formula	system	theory	remark	segregation energy from the CoSi lattice interior, interstitial reference site (negative = stable segregation) [eV]
interstitial F at the coincidence interface of B20 CoSi(001) with TiN(001)	most stable interstitial site, one solute atom per 0.77 nm², matched at 4:9 surface cells, rotated by 0°, TiN strained by -2.4% and -2.4%	r²SCAN	not checked against measurements; an idealized interface, with no sites tried inside the TiN; r2SCAN probably overstates its magnetism; may not be fully relaxed; the host has moments that may be an artifact; the interface was relaxed in a higher electronic state	-4.61